First-principles data

When a freestanding (10-10)-oriented α-Al2O3 (corundum structure, R-3c) film 12 cation layers thick ((a, b, c) = (4.8, 4.8, 13.0) Å for indexing, 2:1 Cl-for-O exchange on both faces, 2 O replaced per face per 62 Å² cell) is calculated with r2SCAN+rVV10 (remark: not checked against measurements), the average bond length d_avg of Cl at the surface (cation coordination number 1) is 2.13 Å, the mean Bader charge on surface chlorine atoms coordinated to 1 cation is -0.81 e, the average bond length of 2-fold coordinated surface Cl is 2.38 Å, the avg. Bader charge of surface Cl (CN = 2) is -0.82 e, the average bond length of 3-fold coordinated surface O is 1.83 Å and the avg. Bader charge of surface O (CN = 3) is -1.65 e.
We ran binary-encounter-Bethe (BEB) theory on G0W0 levels//ωB97X-D3(BJ) on gaseous phenol (remark: not checked against measurements) and found that its total cross section for ionization by electron impact at 70 eV is 15.7 Å², its total cross section for ionization by electron impact at 100 eV is 15.4 Å², its total cross section for ionization by electron impact at 200 eV is 12.3 Å², its total cross section for ionization by electron impact at 500 eV is 7.26 Å² and its total cross section for ionization by electron impact at 1000 eV is 4.42 Å².
When Co on Ti's site in anatase TiO2 (I41/amd) (net spin 3 μB at charge +2 and 2 μB at charge +1, in a metastable form at charge +1) is calculated with hybrid DFT (HSE06) (remark: the same atoms are lower as another defect; the spin is unsure), the mass-weighted atomic displacement between the relaxed +2 and +1 charge states is 1.69 amu^½ Å and the peak atomic displacement for the +2/+1 charge-state pair is 0.10 Å.
When an O atom (neighbours Ga at 1.91 Å (which has 4 O), Ga at 1.97 Å (4 O), Ga at 2.09 Å (5 O), Zn at 2.25 Å (4 O); 2.0 Å from the defect) at an O vacancy (charge +2; the missing O was bonded to 2 Ga and 1 Zn; nearest metals Zn at 1.9 Å, Ga at 1.9 Å, Ga at 3.0 Å, Zn at 3.3 Å and Ga at 3.5 Å) in amorphous Ga-Zn-O with Ga:Zn = 2:1 is calculated with LAK ΔSCF on r2SCAN geometries (remark: not checked against measurements; a learned potential made the glass; without the cell's charged background, about 0.2 eV higher per unit of positive charge), the O 1s binding energy relative to the average for oxygen in the defect-free film is 0.97 eV.
When the point defect Ca_Mg in rutile magnesium fluoride (#136) (atoms exchanged with reservoirs of the pure elements) is calculated with r2SCAN with HSE06 band edges (remark: not checked against measurements), the energy of defect formation with the Fermi level at the gap centre is -0.43 eV and the most stable charge state with the Fermi level at midgap is 0.00 e.
We ran r2SCAN ΔSCF on r2SCAN+rVV10 geometries on a C atom (in CH3O3S, which has no bond to the surface; bonded to 3 H and S) of reacted MeSO3H (split into CH3O3S (with no bond to the surface) and H (on N)) on NH2-, OH- and NH-terminated amorphous Si2N2O (1.7, 3.4 and 3.4 per nm², respectively) (adsorbed at an areal density of 0.85/nm²) (remark: not checked against measurements; one small patch, and a learned potential made the glass; the surface is metastable, as it has a lower form; other products may be lower) and found that its C 1s core-electron binding energy shift (ΔCEBE) from C attached to 3 H and one S in gaseous MsOH is -1.99 eV, its initial-state part of the C 1s shift (relative to C bonded to 3 H and S in gaseous MeSO3H) is -1.09 eV and its final-state (screening) part of the C 1s shift (relative to C bonded to 3 H and S in gaseous MeSO3H) is -0.90 eV.
We ran r2SCAN+rVV10 on r2SCAN geometries on Ni interstitial in hydrogenated amorphous silicon carbonitride (a-SiCN:H, 39 at.% H) (defect charge 0, energetically preferred site of each cell, arithmetic mean over cells) (remark: not checked against measurements; the glass is a bond-switching model) and found that its solution energy relative to bulk Ni is 1.31 eV.
We ran rev-vdW-DF2 on atomic I adsorbed on Ni/Si-terminated NiSi(111) precovered with 1.9 acac per nm² (1.54 nm² cell, acac: acetylacetonate) and found that its net charge of the adsorbed species by Bader analysis is -0.42 e, its adsorption-induced work function change is 0.08 eV and its highest harmonic vibrational frequency of the adsorbate is 117 1/cm.
When the Mg_Ga–Zn_Ga center in gallium phosphide (charge -1, spin 1/2, about Cs symmetry, nucleus: P with 4 Ga at 2.35 to 2.37 Å, 3.73 Å from the atom with the most spin, mean of 2 alike) is calculated with hybrid DFT (HSE06) (remark: probably depends on the cell's size), the Voronoi spin population of the atom is 0.029 electrons, the s-orbital spin population in the atom's PAW sphere is 0.001 electrons and the Np↑ − Np↓ in the atom's PAW sphere is 0.019 electrons.
When the Sn_Si–Cl_i center in silicon (overall spin moment 0 μB when the defect charge is +1, 1 μB when it is 0) is calculated with HISS (remark: the pair isn't bound at some charges; one vibration describes it poorly; from an extrapolated curve; such values missed their lab check), the electron–phonon coupling strength (Huang–Rhys factor) in charge state 0, from the geometry of charge state +1 is 13.
When an In atom (bonded to 6 O; 2.94 Å from the defect) at an O vacancy (charge 0; the missing O was bonded to 1 In and 2 Ga; nearest metals Ga at 1.5 Å, Ga at 1.8 Å, In at 2.9 Å, In at 2.9 Å and Zn at 3.2 Å) in amorphous In-Ga-Zn-O (In:Ga:Zn = 1:2:1) is calculated with LAK on r2SCAN geometries (remark: such values missed their lab check, which had only other elements; a learned potential made the glass), the ¹¹⁵In quadrupolar coupling constant C_Q is 203 MHz.
When the band of the umbrella of CH3 bonded to Si (3 modes per cell) at the reacting site before the step O-SiMe3* + SiH2(NEt2)2 → O-SiH2(NEt2)* + SiMe3(NEt2) (earlier: SiMe3(NMe2) binds at O-H and loses NMe2 as HNMe2) on α-cristobalite SiO2(101) surface with 4.9 single silanol groups per nm² (in-plane cell area of 1.6 nm²) is calculated with r2SCAN+rVV10 (remark: such values missed their lab check in r2SCAN+rVV10), the intensity-weighted centroid of the harmonic frequencies is 1272 1/cm and the harmonic band position after H → D exchange is 1013 1/cm.